Computed values

ordered Zn₀.₅Cd₀.₅N₆ in P1; r2SCAN meta-GGA (remark: doubtful: the cell and its end members may not have kept one structure); alloy formation enthalpy from the C2 parent compounds ZnN₆ and CdN₆: 6.097 meV per atom